Calculated properties

Task: estimate the r2SCAN, static, by perturbation theory result for NaErTi2O6 in Pmn21.
Answer: largest static d for like polarisations 21.17 pm/V and powder-averaged static d 9.13 pm/V

Q: What does r2SCAN+rVV10 give for half-Heusler ZrNiSn in F-43m?
A: The net magnetic moment is 0.00 μB per atom.

Q: What does HSE06 hybrid DFT give for Cu2ZnGeTeS3 in P1?
A: The computed least direct gap is 1.64 eV, the density is 4.86 g/cm³ and the energy above competing phases is 41 meV/atom.

Q: What does DD-RSH-CAM with spin-orbit coupling give for AgV3O8 in P21/m?
A: The computed band gap is 3.09 eV.

Task: estimate the r2SCAN, from the Fermi surface result for ordered ScSe0.5S0.5 in P4/mmm, tetragonal.
Answer: mean plasma frequency 6.13 eV

Q: What does r2SCANh give for CuTi2O2(PO4)2 in P2_1/c, monoclinic (remark: the magnetic order is undecided)?
A: The net magnetic moment is 0.07 μB per atom.

Task: estimate the Boltzmann equation in r2SCAN, with Y's mass set to 167.3 result for ErYAl2O6 in Pmc21 (temperature: 300, mass of: Y, mass: 167.3).
Answer: mean lattice thermal conductivity at 300 K by the Boltzmann equation in r2SCAN, with one element's mass changed 11.00 W/(m K), lattice thermal conductivity in its best direction at 300 K by the Boltzmann equation in r2SCAN, with one element's mass changed 12.07 W/(m K), lattice thermal conductivity in its worst direction at 300 K by the Boltzmann equation in r2SCAN, with one element's mass changed 9.47 W/(m K), ratio of the best direction's lattice thermal conductivity to the worst's at 300 K by the Boltzmann equation in r2SCAN, with one element's mass changed 1.27, mean lattice thermal conductivity with one isotope of each element at 300 K by the Boltzmann equation in r2SCAN, with one element's mass changed 11.06 W/(m K) and mean width of the phonons, as a share of their frequency, at 300 K by the Boltzmann equation in r2SCAN, with one element's mass changed 1.53 %

Task: estimate the r2SCAN meta-GGA result for LiTiGa6 in P4/mmm, tetragonal.
Answer: density 6.38 g/cm³, energy above competing phases 53 meV/atom, cohesive energy 3.18 eV/atom and states at Fermi level 0.29 per eV per atom

Q: What does r2SCAN+rVV10 give for Bi2MnSe4 in C2/m, monoclinic?
A: The bulk modulus is 37 GPa.

Task: estimate the B3LYP result for AgCd2AlO4 in I-42m, tetragonal.
Answer: electronic permittivity 3.92, lowest optical vibration at Γ 54 cm⁻¹ and highest vibration at Γ, with the longitudinal shift 739 cm⁻¹

Task: estimate the HSE06 hybrid DFT result for BaO3 in Aea2, orthorhombic.
Answer: computed band gap 4.45 eV

Q: What does Boltzmann equation in r2SCAN+U give for Ba2SrCoV2F14 in C2/c, monoclinic?
A: The share of the lattice thermal conductivity that is tunnelling between modes at 300 K by the Boltzmann equation in r2SCAN+U is 48.81 % and the mean width of the phonons, as a share of their frequency, in r2SCAN+U at 300 K is 5.4 %.

Q: What does r2SCAN+rVV10 give for La2Sn5 in Cmmm, orthorhombic?
A: The density is 7.38 g/cm³, the energy above competing phases is -7 meV/atom, the cohesive energy is 4.37 eV/atom and the states at Fermi level is 0.37 per eV per atom.

Task: estimate the HSE06 hybrid DFT result for Mg2C3 in Pnnm.
Answer: computed band gap 2.42 eV

Q: What does Boltzmann equation in r2SCAN+rVV10 give for Mg2In2SeS4 in P-3m1, trigonal?
A: The share of the lattice thermal conductivity that is tunnelling between modes at 300 K by the Boltzmann equation in r2SCAN is 2.45 %, the ratio of the best direction's lattice thermal conductivity to the worst's at 300 K by the Boltzmann equation in r2SCAN is 5.64, the lattice thermal conductivity in its worst direction at 300 K by the Boltzmann equation in r2SCAN is 1.60 W/(m K), the mean width of the phonons, as a share of their frequency, at 300 K by the Boltzmann equation in r2SCAN is 2.27 % and the mean lattice thermal conductivity in r2SCAN with dispersion forces at 300 K is 6.55 W/(m K).

Task: estimate the r2SCAN meta-GGA result for Rb2Cd(CO3)2 in R-3m, rhombohedral.
Answer: volume 14.3 Å³ per atom

Task: estimate the r2SCAN+rVV10 result for ordered Mg0.5Cd0.25Zn0.25S in I-42m, tetragonal.
Answer: formation energy -1.26 eV per atom

Q: What does r2SCAN meta-GGA give for VFe2B4 in Immm, orthorhombic?
A: The shear modulus is 202 GPa and the Young's modulus is 474 GPa.

Q: What does r2SCAN+rVV10 give for ordered SnTe0.5Se0.5 in Pm, monoclinic?
A: The formation energy is -0.34 eV per atom.

Task: estimate the strained cells' levels (r2SCAN, without spin-orbit coupling) result for MgBe2Te3 in Cc, monoclinic.
Answer: holes' deformation potential 2.2 eV

Q: What does r2SCAN meta-GGA give for Ti3In2N in P4_132, cubic?
A: The bulk modulus is 147 GPa.

Q: What does r2SCAN meta-GGA give for the (110) surface of Sr3Sn5O12 in Ia-3d?
A: The surface energy is 0.37 J/m².

Task: estimate the r2SCAN meta-GGA result for Ho6NpO12 in R-3, rhombohedral.
Answer: bulk modulus 156 GPa

Q: What does HSE06 hybrid DFT give for La3BiO6 in Ibca, orthorhombic?
A: The net magnetic moment is 0.00 μB per atom.

Task: estimate the r2SCAN meta-GGA result for Ba2Mg3F10 in C2/m, monoclinic.
Answer: shear modulus 38 GPa and Young's modulus 98 GPa

Q: What does r2SCAN meta-GGA give for CaSeO4 in I41/a?
A: The computed least direct gap is 4.51 eV.

Q: What does r2SCAN meta-GGA give for Zr3Mn2Ga6 in Pmmn?
A: The bulk modulus is 103 GPa.

Task: estimate the r2SCAN meta-GGA result for Cs3AuSn4 in Pmmn, orthorhombic.
Answer: bulk modulus 15 GPa

Q: What does r2SCAN+U with independent particles and r2SCAN+U's gap, where absorption reaches 1 per μm give for Al2VO5 in Cmcm, orthorhombic (remark: by direct transitions alone, 0.77 eV above the indirect gap)?
A: The photon energy at which absorption reaches 1 per μm is 1.46 eV.

Q: What does r2SCAN meta-GGA give for β-NaFeO2-type LiInS2?
A: The electronic permittivity by r2SCAN is 4.58.

Task: estimate the r2SCAN meta-GGA result for Cs6RbAs in C2/c, monoclinic.
Answer: shear modulus 1 GPa and Young's modulus 2 GPa

Task: estimate the a fit to the RPA's screening (on r2SCAN's bands) result for Cu3ScSe3 in R-3, rhombohedral.
Answer: inverse range of the screening 1.29 Å⁻¹